| Formula | Symmetry | System | Method | Remark | Surface energy [J/m²] |
|---|---|---|---|---|---|
| ZrNiCuAl | F-43m | (110) surface, 4.3 Å film | r2SCAN+rVV10 | - | 2.02 |
| ZrCoBC | P4/nmm | (100) surface, 10.1 Å film | hybrid DFT (HSE06) | doubtful: it includes the strain energy of another functional's geometry | 3.05 |
| hexagonal Hf-Zr-Ga-Bi compound Hf3Zr3GaBi2 | P-62m, hexagonal | (10-10) face, t_film = 13.2 Å | PET-MAD-S 1.6 (machine-learned potential) | - | 1.42 |
| tetragonal Ta-Ru compound Ta5Ru | P4/mmm, tetragonal | (110) face, t_film = 9.1 Å | PET-OMat-S (machine-learned potential) | - | 2.38 |
| hexagonal Mg-Y-Cu compound Mg3YCu3 | P6_3/m, hexagonal | (0001) face, t_film = 6.5 Å | DFT (r2SCAN) | - | 1.13 |
| orthorhombic Ti-Nb-Mo compound TiNb2Mo3 | Cmm2, orthorhombic | (010) face, t_film = 4.5 Å | PET-MAD-S 1.6 (machine-learned potential) | - | 2.48 |
| monoclinic Mg-La-Co compound Mg3La2Co2 | C2/m, monoclinic | (100) face, t_film = 9.9 Å | DFT (PBEsol) | - | 0.74 |
| orthorhombic Ga5N2P2As | Imm2, orthorhombic | (100) face, t_film = 5.5 Å | HISS | doubtful: it includes the strain energy of another functional's geometry | 1.05 |
| tetragonal Mg-La compound Mg8La | I4/mmm, tetragonal | (110) face, t_film = 20.3 Å | r2SCAN+SOC | doubtful: it includes the strain energy of another functional's geometry | 0.81 |
| trigonal Au-Ag-In compound Au3Ag3In2 | P3m1, trigonal | (11-20) face, t_film = 5.9 Å | DFT (r2SCAN) | doubtful: it includes the strain energy of another functional's geometry | 0.65 |
| cubic calcium manganese fluoride (CaMnF6) | Fm-3m, cubic | (001) face, t_film = 12.1 Å | MS-B86bl | doubtful: it includes the strain energy of another functional's geometry | 0.24 |
| monoclinic Pd-Cu compound PdCu4 | C2/m, monoclinic | (010) face, t_film = 3.7 Å | PET-OMat-S (machine-learned potential) | - | 1.57 |
| tetragonal Pd-Zn-Al compound Pd5Zn4Al | P4/mmm, tetragonal | (110) face, t_film = 6.6 Å | hybrid DFT (HSE06) | doubtful: it includes the strain energy of another functional's geometry | 1.22 |
| Fe2Pt2Ni3 | C2/m | (100) surface, 4.1 Å film | MACE-MPA-0 (machine-learned potential) | - | 2.16 |
| orthorhombic Ni-Ag-Sn compound Ni2AgSn | Ama2, orthorhombic | (100) face, t_film = 6.6 Å | DFT (r2SCAN) | - | 1.00 |
| RbNaSe | P4/nmm | (100) surface, 7.2 Å film | hybrid DFT (HSE06) | - | 0.36 |
| tetragonal Ta-Ru compound Ta2Ru | P4/mmm, tetragonal | (110) face, t_film = 6.7 Å | BEEF-vdW | - | 2.62 |
| tetragonal titanium niobium nitride (Ti2Nb3N5) | I4/mmm, tetragonal | (110) face, t_film = 8.6 Å | BEEF-vdW | doubtful: it includes the strain energy of another functional's geometry | 1.17 |
| orthorhombic strontium orthogermanate | Fddd, orthorhombic | (010) face, t_film = 7.8 Å | OFR2 | doubtful: it includes the strain energy of another functional's geometry | 1.09 |
| TiSi | Cmmm | (100) surface, 16.2 Å film | DFT (r2SCAN) | - | 1.59 |
| tetragonal Ti-W compound Ti2W | I4/mmm, tetragonal | (110) face, t_film = 6.8 Å | hybrid DFT (HSE06) | doubtful: it includes the strain energy of another functional's geometry | 2.40 |
| rhombohedral Ti-Pt-Zn compound Ti2Pt3Zn2 | R-3m, rhombohedral | (0001) face, t_film = 13.2 Å | DFT (r2SCAN) | - | 0.96 |
| BaRh2Zn | R-3m | (11-20) surface, 4.4 Å film | hybrid DFT (HSE06) | doubtful: it includes the strain energy of another functional's geometry | 1.03 |
| hexagonal Mg-Pt-Ga compound Mg6PtGa2 | P-62m, hexagonal | (10-10) face, t_film = 20.1 Å | DFT (r2SCAN) | - | 0.89 |
| Pt5Ni4Cu | P4/mmm | (110) surface, 7.6 Å film | MACE-MPA-0 (machine-learned potential) | - | 1.91 |
| Mg3SSe2 | Immm | (100) surface, 5.7 Å film | DFT (PBEsol) | - | 1.01 |
| rhombohedral GaAl3BAs5 | R3m, rhombohedral | (11-20) face, t_film = 5.8 Å | HSEsol | doubtful: it includes the strain energy of another functional's geometry | 0.74 |
| tetragonal AuAg2SiSe4 | I-42m, tetragonal | (100) face, t_film = 8.7 Å | BEEF-vdW | doubtful: it includes the strain energy of another functional's geometry | 0.25 |
| monoclinic strontium silver germanide (Sr2AgGe2) | C2/m, monoclinic | (010) face, t_film = 9.3 Å | MACE-MPA-0 (machine-learned potential) | - | 0.73 |
| tetragonal Sr2TiO3F2 | P4/nmm, tetragonal | (100) face, t_film = 3.8 Å | DFT (PBEsol) | - | 0.54 |
| CaYPt2 | P4/mmm | (110) surface, 4.9 Å film | DFT (PBEsol) | - | 0.97 |
| trigonal cobalt gallium germanide (Co2Ga2Ge) | P-3m1, trigonal | (10-10) face, t_film = 6.8 Å | MACE-MPA-0 (machine-learned potential) | - | 1.65 |